DFT results

cerium-doped tetragonal-phase HfO2 (P42/nmc), doping level 12.5% of cation sites, lattice-matched to the polar phase's (001) plane under +2% biaxial strain, own minimum-energy orientation, cation disorder from a single Hf28Ce4O64 SQS
functional: HSE06 on r²SCAN+rVV10 geometries
remark: not checked against measurements; the tetragonal cell is distorted, and is tetragonal only on average
theoretical band gap (counting any defect levels): 3.97 eV

gas-phase dissociative electron attachment e⁻ + Ir(thd) → Ir + thd⁻, thd: 2,2,6,6-tetramethyl-3,5-heptanedionato
functional: ωB97M-V//ωB97X-D3(BJ)
remark: not checked against measurements; includes a large, rough spin-orbit shift
thermochemical threshold energy at 0 K: 0.39 eV

low-density a-InGaZnO4 (ρ = 5.24 g/cm³), O atom (bonded to 1 In, 1 Ga and 2 Zn; 2.77 Å from the defect) at an O vacancy holding two H (charge 0; as two H on metals; the missing O was bonded to 2 In and 1 Ga; nearest metals Ga at 1.8 Å, In at 2.3 Å, In at 2.4 Å, Ga at 3.2 Å and Ga at 3.4 Å)
functional: DFT (r2SCAN)
remark: not checked against measurements; a learned potential made the glass; with the core hole its sign may differ
initial-state O 1s binding-energy shift (relative to its element's mean in the defect-free film): -0.51 eV
initial-state O 1s binding-energy shift (relative to the same atom without the defect): -0.36 eV

AlN (aluminium nitride), Gd at the Al position (Gd_{Al})
functional: r²SCAN with HSE06 band edges + a polaron self-interaction correction
zero phonon line (electron capture at charge +1): 5.04 eV
relaxation energy (electron capture at charge +1): 0.68 eV
mean phonon energy (electron capture at charge +1): 72 meV
lower bound on the Huang Rhys factor (electron capture at charge +1): 9.4
classical barrier to nonradiative capture (electron capture at charge +1): 7.01 eV
emission width at 300 K (electron capture at charge +1): 0.55 eV